Computed values

B2GP-PLYP-D3(BJ)//ωB97X-D3(BJ) predicts that the gas-phase dissociation Se(SiH3)Cl → SeCl + SiH3 (remark: not checked against measurements) has a D_0 of 2.98 eV.

scalar-relativistic r2SCAN gives a pair of neutral Si and Y atoms in vacuum (lowest electronic state found, relative to the separate atoms) (remark: not checked against measurements) an interaction potential at an internuclear distance of 1.1 Å of 74.51 eV, an interaction potential at an internuclear distance of 1.2 Å of 48.80 eV, an interaction potential at an internuclear distance of 1.3 Å of 31.57 eV, an interaction potential at an internuclear distance of 1.4 Å of 20.23 eV, an interaction potential at an internuclear distance of 1.5 Å of 12.79 eV and an interaction potential at an internuclear distance of 1.6 Å of 7.857 eV.

rev-vdW-DF2 predicts that the band of the bend of OH bonded to Si (mixed with the Si-O stretch of OH bonded to Si; motion of the slab's own bonds; the 2nd highest in wavenumber of 4 such; one mode per cell) at the reacting site before the step O-H* + SiMe3(NMe2) → O-SiMe2(NMe2)* + CH4 on amorphous SiO2 surface model (OH coverage = 4.1 nm⁻²) (1.5 nm² cell) (remark: such values missed their lab check in r2SCAN+rVV10; one small patch, and a learned potential made the glass) has a harmonic normal-mode frequency of 1039 1/cm.

HSE06 gives Si on Se's site in free-standing monolayer 1T-PtSe2 (remark: such values missed their lab check) a (+1/0) defect level above the top of the valence band of -0.03 eV, a (+1/0) defect level below the bottom of the conduction band of 2.01 eV, a charge-state transition energy E(+1/0) on the absolute vacuum scale of -6.16 eV, a (0/-1) defect level above the top of the valence band of 1.68 eV, a (0/-1) defect level below the bottom of the conduction band of 0.30 eV and a charge-state transition energy E(0/-1) on the absolute vacuum scale of -4.45 eV.

HSE06 predicts that iron atom replacing sulfur in a free-standing 2H-WS2 monolayer (remark: a hybrid suits the metal reservoir poorly; not checked against measurements) has a ΔE_f(D⁰) with bcc Fe and α-S reservoirs of 3.79 eV.

B2GP-PLYP-D3(BJ)//ωB97X-D3(BJ) gives the gas-phase ion-pair formation e⁻ + TiCp2 → TiCp⁺ + Cp⁻ + e⁻ (remark: not checked against measurements) a thermodynamic threshold energy at 0 K of 8.58 eV.

r2SCAN+rVV10 gives t-HfO2 (space group P42/nmc) co-doped with 6.25% Gd and 3.12% Si on cation sites plus 1.56% compensating V_O per O site (stress-free, one quasi-random Hf29Gd2SiO63 cell) (remark: the tetragonal cell is distorted, and is tetragonal only on average) an effective coordination number (ECN) of O of 3.2 and a d_mean(O), bond length of 2.106 Å.

LDA on r2SCAN+rVV10 geometries gives an unsupported 5-cation-layer ZrO2 (-111) slab cleaved from the monoclinic P21/c phase (with 3 H2O taken up on each face per 44 Å² cell) (remark: not checked against measurements) an energy with respect to the bulk monoclinic (P21/c) phase and isolated H2O at 0 K of -105.7 meV per cation.

LAK on r2SCAN geometries gives a Ga atom (bonded to 5 O at 1.84 to 2.06 Å) in In-Ga-O in the amorphous phase (In:Ga at. ratio 1:1) (defect-free, quenched sample 2) (remark: such values missed their lab check; a learned potential made the glass) a nuclear quadrupole coupling constant C_Q of ⁷¹Ga of 24.5 MHz.

PBEsol predicts that Si occupying a Ni site at the coincidence-site-lattice Σ5 (210)[001] symmetric tilt boundary in fluorite NiSi2 (one antisite atom per 1.30 nm²) (remark: not checked against measurements) has a ΔE_seg for the lowest-energy segregation site, bulk NiSi2 substitutional reference (negative = attractive) of -1.40 eV.

ωB97M-V//ωB97X-D3(BJ) predicts that dissociative ionization of gaseous (SiH3)2O to SiH3⁺ + SiH3O + 2e⁻ by electron impact (remark: not checked against measurements) has a thermodynamic threshold energy at 0 K of 13.45 eV.

rev-vdW-DF2 predicts that N adsorbed on Al/Ir-terminated IrAl(110) (2.0 N atoms/nm², most stable site) has a height of the nitrogen atom over the uppermost atoms of the pristine surface of 0.69 Å, a distance between N and the closest Al atom of 1.84 Å, a distance between N and the closest Ir atom of 2.26 Å and a partial charge on N from Bader analysis of -1.60 e.

r2SCAN+rVV10 predicts that a surface N atom (bonded to H and 3 Ga; level with the adsorbate-free surface's top heavy atom) beside reacted MeOH (split into CH3O (on Ga) and H (on N)) on bare (10-10) face of GaN (coverage 1.01 per nm²) (remark: other products may be lower) has an internuclear distance of the nitrogen-hydrogen bond of 1.02 Å, a d_min(N–Ga) of 1.93 Å and a longest N–Ga bond length of 1.96 Å.

DD-PBE0 on HSE06 geometries gives a defect pair of substitutional C on the Si site and a N-site vacancy (CSi–VN) in beta-Si3N4 (P6_3/m, hexagonal) (charge -2, spin 1/2, on the N site with 3 Si at a mean 1.74 Å, about C1 symmetry, nucleus: Si with 4 N at 1.72 to 1.77 Å, 3.05 Å from the atom with the most spin) (remark: the isotropic part lacks core polarization) an isotropic hyperfine constant a(²⁹Si) of -24.2 MHz and an anisotropic part b of the silicon-29 hyperfine interaction (where A∥ = a + 2b) of -2.62 MHz.

optB88-vdW//rev-vdW-DF2 predicts that the elementary step TaI4* + * → TaI3* + I* on Al3Ta(110) with Al termination (remark: the same calculation in rev-vdW-DF2 missed its lab check) has an E_a from the adsorbed reactant of 0.13 eV.

HSE06 predicts that a defect pair of substitutional N on the O site and substitutional Si on the In site (NO–SiIn) in bixbyite In2O3 (Ia-3, cubic) (charge +3, spin 1/2, on the In site with 6 O at a mean 2.19 Å, about C1 symmetry, nucleus: In with 5 O at 2.09 to 2.31 Å, 3.56 Å from the atom with the most spin) (remark: the isotropic part lacks core polarization) has a ¹¹⁵In HFC tensor principal value closest to zero of -16.3 MHz, an intermediate-magnitude principal value of the ¹¹⁵In hyperfine tensor of -16.4 MHz and a principal ¹¹⁵In hyperfine coupling constant of largest magnitude of -16.8 MHz.

r2SCAN + T-matrix and Boltzmann transport predicts that interstitial C (C_i) in Si-I (neutral) (remark: this method missed its lab check; rough, as its electronic state depends on the k-points; rough, as an atom is too loosely held to be harmonic) has a n_defect for a 10% reduction in κ_L at 300 K of 3.1e+18 cm⁻³ and a n_defect for a 50% reduction in κ_L at 300 K of 6e+19 cm⁻³.

rev-vdW-DF2 gives solid C2H10BN (SMILES [BH3-][NH+](C)C) (molecular crystal, space group P21/c, 4 formula units per primitive cell) an average B–N bond length of 1.598 Å, a shortest intermolecular B···H distance of 2.33 Å, a shortest intermolecular H···H distance of 1.86 Å and a shortest intermolecular N···B distance of 3.36 Å.

r2SCAN gives a Zn atom (bonded to 6 O at 1.99 to 2.37 Å) in amorphous In-Ga-Zn oxide (In:Ga:Zn = 2:2:1) (defect-free, quenched sample 3) (remark: such values missed their lab check; a learned potential made the glass) a C_Q(⁶⁷Zn) of 18.9 MHz and a η (EFG) of 0.49.

rev-vdW-DF2//r2SCAN+rVV10 gives the reaction O-H* + RuO4 → O-RuO3(OH)* on OH-terminated wurtzite ZnO(0001) with a bridging hydroxyl density of 5.6 nm⁻² (1.08 nm² cell) (remark: not checked against measurements; other bonds change too; the polar slab has an unscreened field) a reaction energy before product desorption, relative to the separated reactants, with the surface annealed of -0.82 eV.

transition-state theory on HSE06-D3(BJ)//r2SCAN+rVV10 predicts that the reaction CH3* + H* → CH4(g) (recombinative desorption) at the two atoms of one dimer (Ge-CH3 and Ge-H) on 2×1-reconstructed Si(001) with all other surface sites terminated by Cl (2.36 nm² cell) (remark: r2SCAN+rVV10 missed its lab check on barriers) has a base-10 logarithm of the rate constant in s⁻¹ for crossing the activation barrier at 400 °C of -4.2, a base-10 logarithm of the rate constant in s⁻¹ for crossing the activation barrier at 600 °C of -0.1, a base-10 logarithm of the rate constant in s⁻¹ for crossing the activation barrier at 800 °C of 2.5 and a base-10 logarithm of the rate constant in s⁻¹ for crossing the activation barrier at 1000 °C of 4.3.

optB88-vdW//rev-vdW-DF2 predicts that NH3(ads) → NH2(ads) + H(ads) on Rh(111) at a NH precoverage of 6.0 nm⁻² (1.01 nm² cell) (remark: not checked against measurements) has a reaction energy at infinite separation of the adsorbed species of 0.33 eV.

CCSD(T)//ωB97X-D3(BJ) gives the gas-phase dissociative electron attachment e⁻ + tBuNH2 → (CH3)2CNH2⁻ + CH3 (parent molecule: tert-butylamine) (remark: not checked against measurements) a thermodynamic threshold energy at 0 K of 3.67 eV.

scalar-relativistic Hartree-Fock gives an isolated pair of neutral Cl and Cd atoms (lowest electronic state found, head-on collision, by centre-of-mass energy) (remark: not checked against measurements) a minimum interatomic separation R_min in a collision at 1 eV of 1.886 Å, a minimum interatomic separation R_min in a collision at 3 eV of 1.783 Å, a minimum interatomic separation R_min in a collision at 10 eV of 1.589 Å, a minimum interatomic separation R_min in a collision at 30 eV of 1.346 Å, a minimum interatomic separation R_min in a collision at 100 eV of 1.048 Å and a minimum interatomic separation R_min in a collision at 300 eV of 0.809 Å.

rev-vdW-DF2 gives the reaction CH3CH2CH2CH* → CH3CH2CH2C* + H* on Ni(111) a breaking C-H bond distance at the TS of 1.58 Å, a magnitude of the TS imaginary frequency with the slab atoms held fixed of 690 1/cm, a net Bader charge of the adsorbate at the transition state of -0.30 e and a change in forward activation energy on including zero-point energy of -0.10 eV.

r2SCAN+rVV10 gives Hf(NMe2)4 adsorbed on Mo(110), with half a layer of O in threefold hollows (2×1) (coverage 0.89 per nm², intact) (remark: partly dissociated, with a bond stretched by over 18%; at best metastable, as a reacted form is lower in r2SCAN+rVV10) a surface distortion energy of 0.78 eV, a deformation energy of the adsorbate of 2.83 eV, an interaction energy (E_int) of the distorted fragments, adsorbate and surface of -6.94 eV and an E_c^nl contribution to E_ads of -1.38 eV.

RPBE + Boltzmann transport with electron-phonon scattering predicts that B1 LaSe (remark: the same calculation in r2SCAN missed its lab check on Hall coefficients for a constant mean free path; without dispersion, so weakly bound layers or chains may lie too far apart) has an ordinary low-field Hall coefficient R_H at 295 K (negative for electrons) of -3.42 ×10⁻¹⁰ m³/C and a phonon-limited Hall mobility μ_H at 295 K of 13 cm²/Vs.

r2SCAN-D4//PBE0-D3(BJ) predicts that the gas-phase reaction AsH2(NiPr2) → AsH + HNiPr2 (remark: not checked against measurements) has a ΔrH(298 K) of 108.6 kJ/mol.

RPBE predicts that a defect pair of substitutional N on the Se site and interstitial H (N_Se–H_i) in 2H-WSe2 (2H polytype, at the measured lattice, charge 0, C3v symmetry, local vibrational mode: the 3rd highest of 5) has a mode frequency (harmonic) of 574 1/cm.

RPBE on rescaled r2SCAN geometries predicts that a free-standing [2-1-10] nanowire (d = 0.8 nm) of hexagonal Ru (P6_3/mmc, hexagonal) (10 atoms per repeat) (remark: functionals differ widely on its moments) has a N(E_F) of 1.68 states/(eV atom).

DLPNO-CCSD(T)/CBS//B3LYP-D4 plus ωB97M-V/SMD solvation with no outer waters and a literature proton hydration energy predicts that [Ga(NO3)(H2O)5]²⁺(aq) ⇌ [Ga(NO3)(OH)(H2O)4]⁺(aq) + H⁺(aq) (ligand, in any protonation state: nitrate) (remark: the same calculation in ωB97M-V/SMD missed its lab check; the method's mean absolute error on like measurements is 4.4 log units) has a −log K_a at 25 °C of -2.1.

RPBE//rev-vdW-DF2 predicts that the loss of one Cl atom from adsorbed AlCl2 to the Al/Ni-terminated NiAl(110) surface, leaving AlCl* and Cl* (remark: the saddle has no imaginary mode on a rigid slab) has an E_a from the adsorbed reactant of 0.54 eV.